TaZn3 (#194), (0001) surface plane, 6.7 Å slab
functional: DFT-PBEsol
surface energy per unit area: 2.03 J/m²

NbWMo3 (#107), (100) surface plane, 7.9 Å slab
functional: DFT (r2SCAN)
surface energy per unit area: 3.61 J/m²